First-principles data

- SmZn2 (Imma): r2SCAN average atomic basin volume of samarium from Bader analysis 20.4 Å^3, average atomic basin volume of zinc from Bader analysis 20.6 Å^3
- D022 VPt3 (I4/mmm): r2SCAN average atomic basin volume of vanadium from Bader analysis 9.1 Å^3, average atomic basin volume of platinum from Bader analysis 16.6 Å^3
- NiPt (Cmcm): r2SCAN average atomic basin volume of nickel from Bader analysis 10.0 Å^3, average atomic basin volume of platinum from Bader analysis 16.6 Å^3
- LaCuSn2 (Cmcm): r2SCAN average atomic basin volume of lanthanum from Bader analysis 24.6 Å^3, average atomic basin volume of copper from Bader analysis 16.8 Å^3, average atomic basin volume of tin from Bader analysis 28.2 Å^3
- Zr2Ir3Pt3 (Pmmm): r2SCAN average atomic basin volume of zirconium from Bader analysis 11.1 Å^3, average atomic basin volume of iridium from Bader analysis 17.3 Å^3, average atomic basin volume of platinum from Bader analysis 17.4 Å^3
- Ba2MgZnSb4 (I-4m2): r2SCAN+rVV10 average atomic basin volume of barium from Bader analysis 28.6 Å^3, average atomic basin volume of magnesium from Bader analysis 6.8 Å^3, average atomic basin volume of zinc from Bader analysis 19.1 Å^3, average atomic basin volume of antimony from Bader analysis 40.9 Å^3
- V4Cr3Ni (Pmmm): r2SCAN average atomic basin volume of vanadium from Bader analysis 11.2 Å^3, average atomic basin volume of chromium from Bader analysis 13.7 Å^3, average atomic basin volume of nickel from Bader analysis 15.0 Å^3
- Tl5Al3Se8 (P-42m): r2SCAN+rVV10 average atomic basin volume of thallium from Bader analysis 26.5 Å^3, average atomic basin volume of aluminum from Bader analysis 6.4 Å^3, average atomic basin volume of selenium from Bader analysis 34.1 Å^3
- BaCo2N2 (I4/mcm): r2SCAN average atomic basin volume of barium from Bader analysis 26.2 Å^3, average atomic basin volume of cobalt from Bader analysis 14.3 Å^3, average atomic basin volume of nitrogen from Bader analysis 13.7 Å^3
- NbPd14Zn (P4/mmm): r2SCAN average atomic basin volume of niobium from Bader analysis 12.3 Å^3, average atomic basin volume of palladium from Bader analysis 15.4 Å^3, average atomic basin volume of zinc from Bader analysis 11.1 Å^3
- Sc5As2P2 (Cmce): r2SCAN average atomic basin volume of scandium from Bader analysis 11.5 Å^3, average atomic basin volume of arsenic from Bader analysis 30.7 Å^3, average atomic basin volume of phosphorus from Bader analysis 25.6 Å^3
- monoclinic double perovskite Sr2HoSbO6: r2SCAN average atomic basin volume of strontium from Bader analysis 16.6 Å^3, average atomic basin volume of holmium from Bader analysis 12.5 Å^3, average atomic basin volume of antimony from Bader analysis 8.8 Å^3, average atomic basin volume of oxygen from Bader analysis 14.2 Å^3
- C26H24N2O4 (P-1): r2SCAN+rVV10 average atomic basin volume of carbon from Bader analysis 9.8 Å^3, average atomic basin volume of hydrogen from Bader analysis 5.8 Å^3, average atomic basin volume of oxygen from Bader analysis 17.8 Å^3, average atomic basin volume of nitrogen from Bader analysis 13.7 Å^3
- NaFeTiO4 (Pmc21): r2SCAN+U average atomic basin volume of sodium from Bader analysis 7.6 Å^3, average atomic basin volume of iron from Bader analysis 7.7 Å^3, average atomic basin volume of titanium from Bader analysis 6.8 Å^3, average atomic basin volume of oxygen from Bader analysis 12.8 Å^3
- RbNa3Pa4O12 (Im-3): r2SCAN average atomic basin volume of rubidium from Bader analysis 20.7 Å^3, average atomic basin volume of sodium from Bader analysis 9.1 Å^3, average atomic basin volume of protactinium from Bader analysis 15.8 Å^3, average atomic basin volume of oxygen from Bader analysis 15.9 Å^3
- CoRhTe4 (P21/c): r2SCAN average atomic basin volume of cobalt from Bader analysis 13.1 Å^3, average atomic basin volume of rhodium from Bader analysis 17.9 Å^3, average atomic basin volume of tellurium from Bader analysis 26.1 Å^3